First-principles data

| compound | symmetry | case | functional | remark | electron band mass [m0] |
|---|---|---|---|---|---|
| rhombohedral NiMnO3 | R3, No. 146 | - | PBEsol | doubtful | 3.50 |
| Sn3SiO8 | R-3 | -1% biaxial strain in the (0001) plane | PBEsol | - | 0.19 |
| monoclinic ScGa2PO7 | Cm, No. 8 | uniaxial strain ε = +1.5% along [010] | PBE | - | 0.47 |
| rhombohedral silver tantalate (AgTaO3) | R-3c, No. 167 | uniaxial strain ε = -0.75% along [0001] | revTPSS | - | 0.45 |
| cubic BaCaSn2O6 | Fm-3m, No. 225 | - | PBEsol | - | 0.18 |
| monoclinic ordered Cd0.75Zn0.25Te | Cm, No. 8 | -1.5% biaxial strain parallel to (001) | GLLB-SC | - | 0.09 |
| hexagonal MoSeTe | P63mc, No. 186 | - | GLLB-SC | - | 0.49 |
| Mo4S5Se3 | Pm | - | GFN1-xTB (tight binding) | - | 0.88 |
| Ruddlesden-Popper Sr2ZrO4 | I4/mmm, No. 139 | -1.5% biaxial strain parallel to (001) | GLLB-SC | doubtful | 0.62 |
| CuAgCl2 | P4/mmm | - | mBJ | - | 0.38 |
| orthorhombic ScLuTa2O8 | Imm2, No. 44 | - | LAK | - | 1.07 |
| CdAl4O7 | C2/c | +2.4% uniaxial strain along [100] | WC | - | 0.40 |
| rhombohedral ordered Si0.5Ge0.5 | R3m, No. 160 | +1% biaxial strain parallel to (11-20) | PBEsol | - | 0.27 |
| trigonal ordered MoSe0.5Te1.5 | P3m1, No. 156 | +1.5% biaxial strain parallel to (0001) | PBE+D3(BJ) | doubtful | 0.53 |
| tetragonal LiBeAs | P4/nmm, No. 129 | uniaxial strain ε = -2% along [100] | PBE | - | 0.30 |
| rhombohedral sodium lutetium sulfide (NaLuS2) | R-3m, No. 166 | - | PBEsol | - | 0.49 |